Simulation summary

BiMn2O6 in P-31m, temperature: 300 / HSE06 / four-phonon scattering rate normalized to the total rate for heat-carrying phonons at 300 K (BTE at the HSE06 level) 10.5 % / HSE06 BTE mean free path Λ50 at 50% thermal conductivity accumulation at 300 K 23.5 nm
GdTiSbO6 in P312, temperature: 300 / HSE06 / four-phonon scattering rate normalized to the total rate for heat-carrying phonons at 300 K (BTE at the HSE06 level) 5.0 % / HSE06 BTE mean free path Λ50 at 50% thermal conductivity accumulation at 300 K 37.2 nm
Cu2BeGeTe4 in I-42m, temperature: 300 / HSE06 / four-phonon scattering rate normalized to the total rate for heat-carrying phonons at 300 K (BTE at the HSE06 level) 14.5 % / HSE06 BTE mean free path Λ50 at 50% thermal conductivity accumulation at 300 K 183.3 nm
GeSe2 in R-3m, temperature: 300 / HSE06+D3 / four-phonon scattering rate normalized to the total rate for heat-carrying phonons at 300 K (BTE at the HSE06 level) 4.5 % / HSE06 BTE mean free path Λ50 at 50% thermal conductivity accumulation at 300 K 15.8 nm
Ge5Te6 in R-3m / HSE06+D3 / four-phonon scattering rate normalized to the total rate for heat-carrying phonons at 300 K (BTE at the HSE06 level) 9.2 % / HSE06 BTE mean free path Λ50 at 50% thermal conductivity accumulation at 300 K 14.7 nm
BiMg2FeO6 in R3, temperature: 300 / HSE06 / four-phonon scattering rate normalized to the total rate for heat-carrying phonons at 300 K (BTE at the HSE06 level) 3.4 % / HSE06 BTE mean free path Λ50 at 50% thermal conductivity accumulation at 300 K 83.6 nm
Y2Te5 in Cmcm / HSE06+D3 / four-phonon scattering rate normalized to the total rate for heat-carrying phonons at 300 K (BTE at the HSE06 level) 7.9 % / HSE06 BTE mean free path Λ50 at 50% thermal conductivity accumulation at 300 K 12.0 nm
LiVF3 in R3c, temperature: 300 / HSE06 / four-phonon scattering rate normalized to the total rate for heat-carrying phonons at 300 K (BTE at the HSE06 level) 27.9 % / HSE06 BTE mean free path Λ50 at 50% thermal conductivity accumulation at 300 K 9.4 nm
spinel CoCr2O4 in Fd-3m, temperature: 300 / HSE06 / four-phonon scattering rate normalized to the total rate for heat-carrying phonons at 300 K (BTE at the HSE06 level) 3.2 % / HSE06 BTE mean free path Λ50 at 50% thermal conductivity accumulation at 300 K 209.6 nm
FeIrO4 in Cmmm, temperature: 300 / HSE06 / four-phonon scattering rate normalized to the total rate for heat-carrying phonons at 300 K (BTE at the HSE06 level) 5.0 % / HSE06 BTE mean free path Λ50 at 50% thermal conductivity accumulation at 300 K 58.8 nm
BaMn2O(PO4)2 in C2, temperature: 300 / HSE06 / four-phonon scattering rate normalized to the total rate for heat-carrying phonons at 300 K (BTE at the HSE06 level) 8.6 % / HSE06 BTE mean free path Λ50 at 50% thermal conductivity accumulation at 300 K 15.7 nm
Mn2CrSbO6 in R3, temperature: 300 / HSE06 / four-phonon scattering rate normalized to the total rate for heat-carrying phonons at 300 K (BTE at the HSE06 level) 8.1 % / HSE06 BTE mean free path Λ50 at 50% thermal conductivity accumulation at 300 K 64.6 nm
MnB2O4 in P21/c, temperature: 300 / HSE06 / four-phonon scattering rate normalized to the total rate for heat-carrying phonons at 300 K (BTE at the HSE06 level) 13.0 % / HSE06 BTE mean free path Λ50 at 50% thermal conductivity accumulation at 300 K 4.0 nm
alpha-BiFeO3, temperature: 300 / HSE06 / four-phonon scattering rate normalized to the total rate for heat-carrying phonons at 300 K (BTE at the HSE06 level) 17.9 % / HSE06 BTE mean free path Λ50 at 50% thermal conductivity accumulation at 300 K 35.1 nm
HfTiN2 in P63/mmc, temperature: 300, grain: 20 / HSE06 / four-phonon scattering rate normalized to the total rate for heat-carrying phonons at 300 K (BTE at the HSE06 level) 4.0 % / HSE06 BTE mean free path Λ50 at 50% thermal conductivity accumulation at 300 K 82.7 nm
chalcopyrite CdSnAs2 in I-42d, temperature: 300 / HSE06 / four-phonon scattering rate normalized to the total rate for heat-carrying phonons at 300 K (BTE at the HSE06 level) 17.6 % / HSE06 BTE mean free path Λ50 at 50% thermal conductivity accumulation at 300 K 268.7 nm
LuMoO4 in C2/c, temperature: 300 / HSE06 / four-phonon scattering rate normalized to the total rate for heat-carrying phonons at 300 K (BTE at the HSE06 level) 5.0 % / HSE06 BTE mean free path Λ50 at 50% thermal conductivity accumulation at 300 K 32.2 nm
Cu3MgV4O14 in P1, temperature: 300 / HSE06 / four-phonon scattering rate normalized to the total rate for heat-carrying phonons at 300 K (BTE at the HSE06 level) 27.9 % / HSE06 BTE mean free path Λ50 at 50% thermal conductivity accumulation at 300 K 12.9 nm
Y2FeSbO7 in Imma, temperature: 300 / HSE06 / four-phonon scattering rate normalized to the total rate for heat-carrying phonons at 300 K (BTE at the HSE06 level) 18.4 % / HSE06 BTE mean free path Λ50 at 50% thermal conductivity accumulation at 300 K 10.4 nm
CrP2O7 in P21, temperature: 300 / HSE06 / four-phonon scattering rate normalized to the total rate for heat-carrying phonons at 300 K (BTE at the HSE06 level) 20.6 % / HSE06 BTE mean free path Λ50 at 50% thermal conductivity accumulation at 300 K 16.2 nm
ilmenite-type MnGeO3 in R-3, temperature: 300 / HSE06 / four-phonon scattering rate normalized to the total rate for heat-carrying phonons at 300 K (BTE at the HSE06 level) 6.7 % / HSE06 BTE mean free path Λ50 at 50% thermal conductivity accumulation at 300 K 51.2 nm
inverse trirutile Cr2WO6 in P42/mnm, temperature: 300 / HSE06 / four-phonon scattering rate normalized to the total rate for heat-carrying phonons at 300 K (BTE at the HSE06 level) 2.9 % / HSE06 BTE mean free path Λ50 at 50% thermal conductivity accumulation at 300 K 165.1 nm
KUO3 in Pm-3m, temperature: 300 / HSE06 / four-phonon scattering rate normalized to the total rate for heat-carrying phonons at 300 K (BTE at the HSE06 level) 17.9 % / HSE06 BTE mean free path Λ50 at 50% thermal conductivity accumulation at 300 K 9.6 nm
Si2Te in Cmcm, temperature: 300 / HSE06+D3 / four-phonon scattering rate normalized to the total rate for heat-carrying phonons at 300 K (BTE at the HSE06 level) 13.0 % / HSE06 BTE mean free path Λ50 at 50% thermal conductivity accumulation at 300 K 26.1 nm